First-principles data

SevenNet-l3i5 (machine-learned potential) run on Ti2Pt2Pd (#127), Pt-site Zn (ZnPt), 1-in-12 replacement finished: substitutional energy = 0.82 eV
r²SCAN run on W3CoB3 (#63), W-site Nb (NbW) (15-fold site), 1-in-18 replacement finished: substitutional energy = -0.77 eV
HSE run on CdHg5Te6 (#1), Hg-site Au (AuHg) (site 3 of 5), 1-in-10 replacement (remark: doubtful: it includes the strain energy of another functional's geometry) finished: substitutional energy = 0.94 eV
MACE-MPA-0+D3(BJ) (machine-learned potential) run on titanite-type CaGe2O5 (#15), Ge-site Si (SiGe) (6-fold site), 1-in-8 replacement finished: substitutional energy = -2.77 eV
DFT-LDA run on HfNi2Si2 (#139), Hf-site Au (AuHf), 1-in-5 replacement (remark: doubtful: it includes the strain energy of another functional's geometry) finished: substitutional energy = 3.98 eV
HSE run on Y3RuO7 (#20), Ru-site Ir (IrRu), 1-in-4 replacement (remark: not the ground state) finished: substitutional energy = 1.44 eV
HSE run on MoAl5 (C2/c), Y substituting for Mo, 1 in 6 finished: substitutional energy = 1.48 eV
DFT-LDA run on Sc9Al3O2 (#164), Al-site Sn (SnAl) (site 1 of 2), 1-in-6 replacement (remark: doubtful: it includes the strain energy of another functional's geometry) finished: substitutional energy = -0.75 eV
GGA-PBEsol run on Pb6S2Se3Te (Pm), Ge substituting for Pb (site 5 of 6), 1 in 12 finished: substitutional energy = 0.79 eV
DFT-LDA run on InBr2 (Pnna), Pb substituting for In (4-fold site), 1 in 16 finished: substitutional energy = 1.12 eV
PET-MAD-S 1.6 (machine-learned potential) run on NiCuIn3 (#156), In-site Zn (ZnIn) (next to 3 Cu, 6 In and 2 Ni), 1-in-18 replacement finished: substitutional energy = 0.01 eV
r2SCAN+rVV10 run on Na3Mn2SbO6 (#12), Mn-site Pb (PbMn), 1-in-6 replacement finished: substitutional energy = 3.10 eV
MACE-MPA-0 (machine-learned potential) run on ordered In0.625Al0.375As0.5Sb0.5 (#160), Sb-site Se (SeSb) (site 4 of 4), 1-in-12 replacement finished: substitutional energy = -0.50 eV
DFT-LDA run on Pd2AuSi4 (#166), Si-site Ge (GeSi) (7-fold site), 1-in-28 replacement (remark: doubtful: it includes the strain energy of another functional's geometry) finished: substitutional energy = 0.28 eV
HSE run on Mo2GaC MAX phase (P63/mmc), Br substituting for C, 1 in 8 finished: substitutional energy = 4.37 eV
r2SCAN+D3(BJ) run on ScHfN2 (P63/mmc), O substituting for N, 1 in 16 finished: substitutional energy = -1.65 eV
vdW-DF-cx run on perovskite YGaO3 (#62), O-site Se (SeO) (4-fold site), 1-in-24 replacement (remark: doubtful: it includes the strain energy of another functional's geometry) finished: substitutional energy = 5.96 eV
GGA-PBEsol run on NiCu6Al (#123), Cu-site Au (AuCu) (next to 2 Al, 8 Cu and 2 Ni), 1-in-24 replacement finished: substitutional energy = -0.01 eV
MACE-MPA-0 (machine-learned potential) run on SrAl2P2 (P63/mmc), Pb substituting for Al, 1 in 12 finished: substitutional energy = 1.17 eV
PET-MAD-S 1.6 (machine-learned potential) run on B11 TiAg (#129), Ti-site vanadium, 1-in-16 replacement finished: substitutional energy = 0.53 eV
r2SCAN+SOC run on ordered Hf0.2Zr0.8C (#12), Zr-site W (WZr) (site 1 of 2), 1-in-12 replacement (remark: doubtful: it includes the strain energy of another functional's geometry) finished: substitutional energy = 2.03 eV
r2SCAN-L run on Mg2Ga (#189), Mg-site Li (LiMg) (next to 6 Ga and 6 Mg), 1-in-24 replacement finished: substitutional energy = -0.46 eV
GGA-PBEsol run on Y3PdAg2 (#164), Pd-site Li (LiPd), 1-in-6 replacement finished: substitutional energy = 1.70 eV
HSE run on CoNi7Ge4 (#6), Ni-site Cu (CuNi) (site 2 of 7), 1-in-14 replacement finished: substitutional energy = 0.73 eV
HSE run on Lu4NiGa12 (#229), Lu-site Zr (ZrLu), 1-in-8 replacement (remark: doubtful) finished: substitutional energy = 0.40 eV
r²SCAN run on Mg2Sn2GeO8 (C2/m), Ga substituting for Sn, 1 in 4 finished: substitutional energy = 1.19 eV
BEEF-vdW run on ilmenite MgTiO3, Mg-site Cr (CrMg), 1-in-14 replacement (remark: doubtful: it includes the strain energy of another functional's geometry) finished: substitutional energy = 3.01 eV
BEEF-vdW run on ordered NbSnS3.5Se0.5 (#156), Nb-site Ga (GaNb) (next to 3 S and 3 Se), 1-in-6 replacement (remark: doubtful: it includes the strain energy of another functional's geometry) finished: substitutional energy = 1.74 eV
revTPSS run on SC16 GaAs, As-site Bi (BiAs), 1-in-16 replacement (remark: doubtful: it includes the strain energy of another functional's geometry) finished: substitutional energy = 0.98 eV
r2SCAN+SOC run on MgLa2CBi (#123), Mg-site In (InMg), 1-in-6 replacement (remark: doubtful: it includes the strain energy of another functional's geometry) finished: substitutional energy = 0.45 eV
GGA-PBEsol run on ScPtGe (#62), Pt-site Zn (ZnPt), 1-in-8 replacement finished: substitutional energy = 1.65 eV
HSE run on L12 Pt3Sn (Pm-3m), Al substituting for Sn, 1 in 8 (remark: doubtful: it includes the strain energy of another functional's geometry) finished: substitutional energy = -1.17 eV